Computed values

Q: What does r²SCAN give for ZrCuSiAs-type LaZnAsO (space group P4/nmm)?
A: The density ρ is 6.43 g/cm³, the formation energy with respect to competing phases is -130 meV atom⁻¹ and the cohesive energy is 4.86 eV/atom.

Task: estimate the r2SCAN+rVV10 result for monoclinic K5Ti3O6F5 (space group P2_1).
Answer: density ρ 3.30 g/cm³, formation energy with respect to competing phases 34 meV atom⁻¹ and cohesive energy 5.30 eV/atom

Task: estimate the r2SCAN+rVV10 result for Sc4AgC2I (space group P-6m2).
Answer: density ρ 5.12 g/cm³, formation energy with respect to competing phases 50 meV atom⁻¹, cohesive energy 5.29 eV/atom and DOS at the Fermi level 0.48 per eV per atom

Q: What does r2SCAN+rVV10 give for trigonal PbNb2CCl2 (space group P-3m1)?
A: The density ρ is 6.67 g/cm³, the cohesive energy is 5.50 eV/atom and the DOS at the Fermi level is 0.457 per eV per atom.

Task: estimate the GGA-PBEsol result for tetragonal Ti2Cu2SiP (space group P4mm).
Answer: density ρ 5.94 g/cm³ and DOS at the Fermi level 0.50 per eV per atom

Q: What does optB86b-vdW give for orthorhombic WI2F6 (space group Fmmm)?
A: The density ρ is 4.80 g/cm³ and the DOS at the Fermi level is 0.187 per eV per atom.

Task: estimate the GGA-PBEsol result for Sr6PdCd2 (space group P-62m).
Answer: density ρ 4.38 g/cm³ and DOS at the Fermi level 0.84 per eV per atom

Task: estimate the r²SCAN result for hexagonal CsC8 (space group P6/mmm).
Answer: density ρ 2.96 g/cm³, formation energy with respect to competing phases -20 meV atom⁻¹, cohesive energy 6.92 eV/atom and DOS at the Fermi level 0.21 per eV per atom

Task: estimate the r2SCAN+rVV10 result for K2LiRhH6 (space group P-3m1).
Answer: density ρ 2.40 g/cm³, formation energy with respect to competing phases -37 meV atom⁻¹ and cohesive energy 2.81 eV/atom

Q: What does r²SCAN give for orthorhombic LaNbO4 (space group Cmc2_1)?
A: The density ρ is 5.98 g/cm³, the formation energy with respect to competing phases is 33 meV atom⁻¹ and the cohesive energy is 7.01 eV/atom.
Experiment gives LaNbO4 (monoclinic, C2/c) a density of 5.906 g/cm³ (powder, X-ray density, XRD unit cell).

Q: What does r²SCAN give for orthorhombic Y2Ge3 (space group Immm)?
A: The density ρ is 6.02 g/cm³, the formation energy with respect to competing phases is 13 meV atom⁻¹ and the DOS at the Fermi level is 0.32 per eV per atom.

Q: What does r2SCAN+rVV10 give for cubic LuSc2Tc (space group Fm-3m)?
A: The density ρ is 7.46 g/cm³, the cohesive energy is 4.86 eV/atom and the DOS at the Fermi level is 1.03 per eV per atom.